First-principles data

a shorted capacitor of wurtzite Al0.67Sc0.33N (0001) between Pt(111) electrodes, 8 cation planes thick, ordered alloy with zigzag chains of the rarer cation, fcc Pt strained to fit the film, single domain, with 1/3 F added for each outermost cation at its top interface, polarized away from the top interface; PBEsol with a finer k-mesh on r2SCAN+rVV10 geometries (remark: not checked against measurements; an interface reacted; includes any change in the interface's reconstruction); energy change from the stoichiometric interface (relative to F2 at 0 K, uncorrected): -2.20 eV per F added